- amorphous Al2O3 with 7.2 OH per nm², Ta atom (in C16H41N4Ta; bonded to 4 N, and to O of the surface) of reacted Ta(NtBu)(NEt2)3 (turned into C16H41N4Ta (with H2 from the slab, on O)), coverage 0.45 per nm²: r²SCAN ΔSCF on r²SCAN+rVV10 geometries (remark: not checked against measurements; one small patch, and a learned potential made the glass; the surface is metastable, as it has a lower form; other products may be lower; less sure for a transition metal in a compound) core-level Ta 4f7/2 binding-energy shift (relative to Ta bonded to 4 N in gaseous Ta(NtBu)(NEt2)3) 0.76 eV, initial-state part of the Ta 4f7/2 shift (relative to Ta bonded to 4 N in gaseous Ta(NtBu)(NEt2)3) 1.30 eV, final-state (screening) part of the Ta 4f7/2 shift (relative to Ta bonded to 4 N in gaseous Ta(NtBu)(NEt2)3) -0.54 eV